BaZn4O5 (I4/mcm) was studied in r2SCAN, where its calculated least direct gap equals 1.46 eV.

triclinic Re2MoNaO6 (P-1, #2) was studied in r2SCAN, where its calculated least direct gap equals 1.48 eV.

Within HSE06, monoclinic gadolinium molybdate (Gd2Mo3O12) (C2/c, #15) is found to have a calculated least direct gap of 4.70 eV and a calculated band gap with spin-orbit coupling of 4.69 eV.

Within HSE06, ZnGe2(NH3)2(CH3)2SeS3 (P1) is found to have a calculated least direct gap of 3.15 eV, a density of 2.34 g/cm³ and an energy above competing phases of 22 meV/atom.

Within r2SCAN, monoclinic Ti2ZrN4 (C2/m, #12) is found to have a calculated least direct gap of 1.23 eV.

Within r2SCAN+U, La4Ti2O9 (P2/c) is found to have a calculated least direct gap of 0.35 eV.

Within HSE06, Fe5GeO8 (F-43m) is found to have a calculated least direct gap of 0.89 eV.

rhombohedral Fe3ZnAg3F14 (R-3m, #166) was studied in HSE06, where its calculated least direct gap equals 1.35 eV.

Within HSEsol, tetragonal TiAlLiSe4 (I-4, #82) is found to have a calculated least direct gap of 2.76 eV, a calculated band gap with spin-orbit coupling of 2.31 eV, a density of 3.76 g/cm³ and an energy above competing phases of 165 meV/atom.

Within HSE06, tetragonal TcTe2O6 (I4cm, #108) is found to have a calculated least direct gap of 2.60 eV, a density of 5.51 g/cm³ and an energy above competing phases of 47 meV/atom.

LiNbO3-type lithium osmate was studied in HSE06, where its calculated least direct gap equals 2.00 eV.

monoclinic Rb2NH2Cl (P21/m, #11) was studied in r2SCAN+rVV10, where its calculated least direct gap equals 3.21 eV.